DFT results

optB88-vdW//rev-vdW-DF2 run on reaction N2H4* → 2 NH2* on Ru(0001) precovered with 1.3 (EtCp) per nm², lateral cell area: 1.59 nm² (remark: not checked against measurements) finished: reaction energy relative to isolated adsorbed species, without coadsorbate interactions = -1.73 eV